First-principles data

Q: What does MACE-MPA-0+D3(BJ) (machine-learned potential) give for Hg substituting for Ga (site 2 of 2) in In2Ga3Sb5 (space group F222) (1 in 9)?
A: The ΔE_sub is 0.6 eV.